Computed values

polar o-Hf0.5Zr0.5O2 co-doped on the cation sublattice with La (12.5%) and Mo (6.25%), 0 GPa, Hf13Zr13La4Mo2O64 quasirandom supercell, single configuration by DFT-HSE06 (remark: not checked against measurements; the polar phase is strongly distorted) → direction-averaged optical permittivity 4.55
amorphous In-Ga oxide (In:Ga = 2:1), In atom (bonded to 6 O; 3.77 Å from the defect) at an O vacancy holding two H (charge +2; as one H on metal and a hydroxyl; the missing O was bonded to 1 In and 2 Ga; nearest metals Ga at 2.0 Å, Ga at 2.1 Å, In at 2.4 Å, In at 3.0 Å and Ga at 3.7 Å) by LAK on r2SCAN geometries (remark: such values missed their lab check, which had only other elements; a learned potential made the glass) → indium-115 quadrupolar coupling C_Q 188 MHz
SiO2 in a low-density amorphous state, reaction Si-O + HCl → Si-Cl + H-O of one molecule with one Si-O bond, attack on the Si of an SiO4 unit at one 1.62 Å bond chosen for a low saddle point, leaving O shared by 2 Si with a bridging angle of 123° by PBE0-D3(BJ) on r2SCAN+rVV10 geometries (remark: the same calculation in r2SCAN+rVV10 missed its lab check on reaction energies; the glass is a bond-switching model; the attacked bond doesn't fully break) → ΔE_rxn (vs. free molecule + empty glass, negative = favourable) 0.45 eV
t-phase HfO2 (P42/nmc) with 18.8% Tb (cation-site basis) and 4.69% compensating O vacancies (O-site basis), 0 GPa, Hf26Tb6O61 quasirandom supercell, single configuration by DFT-r2SCAN (remark: the same calculation in r2SCAN+rVV10 missed its lab check; the polar phase is strongly distorted; the tetragonal cell is distorted, and is tetragonal only on average; nearer to cubic than to tetragonal) → energy above the polar orthorhombic phase (Pca2_1) -25.6 meV per formula unit
the reaction SiH2Cl2* → SiHCl2* + H* on Ru/Si-terminated CsCl-type RuSi(110) precovered with 3.1 PF3 per nm², 0.97 nm² cell by optB88-vdW//rev-vdW-DF2 (remark: the same calculation in rev-vdW-DF2 missed its lab check on clean surfaces' barriers) → activation energy of the reverse reaction from the separately adsorbed products 0.57 eV, TS energy vs. gas-phase reactant -0.91 eV, transition-state destabilization relative to the clean surface, both energies referenced to the gas (positive = less stable) 0.32 eV
one zirconium atom on an unsupported 1T-SnS2 monolayer with two sulfur vacancies, one on each side, at the closest possible distance by r2SCAN+rVV10 (remark: this method missed its lab check) → energy at the penetration transition state, referenced to the free atom -5.85 eV, energy of the penetration transition state referenced to bulk Zr 0.11 eV, energy change from an adatom on the pristine sheet to the transition state for crossing the sheet 0.28 eV
molybdenum (Mo) (Im-3m), vacancy-mediated calcium diffusion, substitutional on the Mo site, paired with V_Mo by optB86b-vdW on r2SCAN geometries (remark: the same calculation in r2SCAN missed its lab check on differences between solutes) → Ea for diffusion, equilibrium cv 3.86 eV, activation energy of diffusion at a fixed vacancy concentration 0.96 eV
self-standing graphene sheet, one impact of a neutral 50 eV Ar atom, angle to normal: 55°, impact parameters: 1.92 Å and 1.27 Å (two top-layer C atoms), slab temperature: 0 K, depth origin: topmost host atom, positive downward by r2SCAN molecular dynamics (remark: one trajectory, not a mean) → net potential-energy increase ΔEp after 26.5 fs 10.46 eV, net potential-energy increase ΔEp after 27.4 fs 10.90 eV, net potential-energy increase ΔEp after 36.5 fs 13.20 eV, net potential-energy increase ΔEp after 54.1 fs 12.41 eV, net potential-energy increase ΔEp after 72.1 fs 12.33 eV, net potential-energy increase ΔEp after 84.1 fs 12.83 eV
individual Y atom on a free-standing 1H-MoTe2 monolayer in which O occupies one Te site of the upper Te plane, at its most stable site by r2SCAN+rVV10 (remark: at its deepest site the atom has taken the place of one Mo, which it pushed off) → nearest-neighbour Y–Te distance 2.93 Å
Ga-Zn-O in the amorphous phase (Ga:Zn at. ratio 1:5), O atom (neighbours Ga at 1.98 Å (which has 4 O), Zn at 1.99 Å (4 O), Zn at 2.01 Å (4 O), Zn at 2.01 Å (4 O); 2.51 Å from the defect) at interstitial H (charge -1; as H on metal; nearest metals Zn at 1.7 Å, Ga at 1.8 Å, Zn at 2.2 Å, Zn at 3.0 Å and Zn at 3.1 Å) by DFT-r2SCAN (remark: not checked against measurements; a learned potential made the glass; usually not the lowest form at this charge; without the cell's charged background, about 0.2 eV higher per unit of positive charge; with the core hole its sign may differ) → initial-state chemical shift of the O 1s binding energy from its mean in the defect-free film 0.19 eV, change in the atom's initial-state O 1s binding energy on introducing the defect -0.38 eV
the reaction Al(N(CH3)2)2(iPr-amd)* → Al(N(CH3)2)(iPr-amd)* + N(CH3)2* on Al/Cu-terminated θ-CuAl2(101), iPr-amd: N,N'-diisopropylacetamidinate by harmonic transition-state theory on rev-vdW-DF2 (remark: this method missed its lab check on barriers) → 200 °C forward rate constant, log10(k/s⁻¹) 10.8, 300 °C forward rate constant, log10(k/s⁻¹) 11.2, 400 °C forward rate constant, log10(k/s⁻¹) 11.4, log10(k_rev/s⁻¹) at 300 °C, per site at unit coverages 4.2, log10 of the reactive sticking coefficient at 300 °C 0.0
3C-carborundum, chromium-for-silicon substitution (Cr_Si), 3C polytype, charge +1, spin 1/2, about D2d symmetry, nucleus: C with 4 Si at 1.88 to 1.89 Å, 3.62 Å from the atom with the most spin, mean of 4 alike by DD-PBE0 on HSE06 geometries → ¹³C isotropic hyperfine parameter a_iso -1.02 MHz, axial component b of the carbon-13 hyperfine tensor (A∥ = a + 2b) 0.04 MHz, atomic spin population (Voronoi partitioning) -0.004 electrons